DFT results

With DFT-r2SCAN, we obtain for MgScGe2 in P4/mmm, No. 123 a dNN(Mg–Ge) of 2.92 angstrom and a dNN(Sc–Ge) of 2.92 angstrom.
Calculations on Ba2Au2Sn3 in Cmcm with DFT-r2SCAN yield a nearest-neighbour spacing d(Sn–Sn) of 2.79 angstrom, a dNN(Au–Sn) of 2.84 angstrom and a dNN(Ba–Sn) of 3.43 angstrom.
Calculations on Li3MnAsO6 in C2 with r2SCAN+U yield a dNN(As–O) of 1.83 angstrom, a dNN(Mn–O) of 1.89 angstrom and a dNN(Li–O) of 1.97 angstrom.
Calculations on IrRuFeNb in Pmmm, No. 47 with DFT-r2SCAN yield a dNN(Fe–Ir) of 2.67 angstrom and a dNN(Nb–Ru) of 2.67 angstrom.
Calculations on AlGa5Mg6 in Immm, No. 71 with DFT-r2SCAN yield a dNN(Mg–Ga) of 2.87 angstrom and a dNN(Ga–Al) of 2.90 angstrom.
With DFT-r2SCAN, we obtain for Al3Cu6Sr2 in R-3c, No. 167 a dNN(Cu–Al) of 2.47 angstrom and a dNN(Sr–Cu) of 3.11 angstrom.
Calculations on AlCaGe in P-6m2, No. 187 with DFT-r2SCAN yield a dNN(Al–Ge) of 2.44 angstrom, a dNN(Ca–Al) of 3.03 angstrom and a dNN(Ca–Ge) of 3.14 angstrom.
Calculations on Cu2MgSnS4 in I-42m with DFT-r2SCAN yield a dNN(Cu–S) of 2.31 angstrom, a dNN(Sn–S) of 2.43 angstrom and a dNN(Mg–S) of 2.45 angstrom.
Calculations on Sr3Zn4Ga4 in Immm with DFT-r2SCAN yield a dNN(Zn–Ga) of 2.53 angstrom, a dNN(Sr–Ga) of 3.32 angstrom and a dNN(Sr–Zn) of 3.35 angstrom.
Calculations on La6C2NCl3 in C2/m, No. 12 with DFT-r2SCAN yield a dNN(La–N) of 2.59 angstrom, a dNN(La–C) of 2.62 angstrom and a dNN(La–Cl) of 3.14 angstrom.
With r2SCAN+rVV10, we obtain for IrNb2S6 in C2/m, No. 12 a dNN(Nb–S) of 2.37 angstrom and a dNN(Ir–S) of 2.41 angstrom.
Calculations on TiNa2O2S in C2/c, No. 15 with DFT-r2SCAN yield a dNN(Ti–O) of 1.89 angstrom, a dNN(Na–O) of 2.29 angstrom, a dNN(Ti–S) of 2.31 angstrom and a dNN(Na–S) of 2.74 angstrom.
Calculations on Bi2O3 in Pm, No. 6 with DFT-r2SCAN yield a dNN(Bi–O) of 2.14 angstrom.
Calculations on La4NSeS2 in P2/m, No. 10 with DFT-r2SCAN yield a dNN(La–N) of 2.69 angstrom, a dNN(La–S) of 2.86 angstrom and a dNN(La–Se) of 2.97 angstrom.
Calculations on CoNbB in P21/m, No. 11 with DFT-r2SCAN yield a dNN(Co–B) of 2.09 angstrom and a dNN(Nb–B) of 2.41 angstrom.
With DFT-r2SCAN, we obtain for Ir19Y5P12 in P-62m, No. 189 a dNN(Ir–P) of 2.25 angstrom and a dNN(Y–P) of 2.95 angstrom.
Calculations on Ba2ZnThTe5 in Cmc21 with r2SCAN+rVV10 yield a dNN(Zn–Te) of 2.58 angstrom, a dNN(Th–Te) of 3.08 angstrom and a dNN(Ba–Te) of 3.41 angstrom.
Calculations on Sr2Cu5Al5 in Pmmm with DFT-r2SCAN yield a nearest-neighbour spacing d(Cu–Cu) of 2.56 angstrom, a dNN(Cu–Al) of 2.58 angstrom and a dNN(Sr–Cu) of 3.11 angstrom.
With r2SCAN+rVV10, we obtain for La2PbBr8 in C2/m, No. 12 a dNN(La–Br) of 2.95 angstrom and a dNN(Pb–Br) of 2.99 angstrom.
Calculations on Cu2MgRh4S8 in R-3m with DFT-r2SCAN yield a dNN(Cu–S) of 2.20 angstrom, a dNN(Rh–S) of 2.35 angstrom and a dNN(Cu–Mg) of 2.49 angstrom.
Calculations on TcSrO3 in Imma, No. 74 with DFT-r2SCAN yield a dNN(Tc–O) of 1.99 angstrom and a dNN(Sr–O) of 2.53 angstrom.
With r2SCAN+rVV10, we obtain for C14H22Cl4N4 in P-1, No. 2 a dNN(H–N) of 1.05 angstrom, a dNN(C–H) of 1.08 angstrom, a nearest-neighbour spacing d(C–C) of 1.38 angstrom and a dNN(H–Cl) of 1.98 angstrom.
Calculations on Mg2Ni3Al in P63/mmc with DFT-r2SCAN yield a dNN(Ni–Al) of 2.40 angstrom, a nearest-neighbour spacing d(Ni–Ni) of 2.40 angstrom and a dNN(Mg–Ni) of 2.76 angstrom.
Calculations on CaGeIrO6 in P-31c, No. 163 with DFT-r2SCAN yield a dNN(Ge–O) of 1.90 angstrom, a dNN(Ir–O) of 1.93 angstrom and a dNN(Ca–O) of 2.37 angstrom.